Crystal  Space group  System  Theory  Calculated Eg [eV]
Sc9Bi3CN2  P-3m1  -  HSE06  0.00
Y2FeNiGe4(010) surface  Amm2  8.2 Å film  HSE06  0.00
Be6Hg2Mg3ZnTe12  Cm  -  HSE06  1.64
scandium oxychloride (ScOCl)  Pmmn  freestanding sheet, 2 layers  SG4  4.24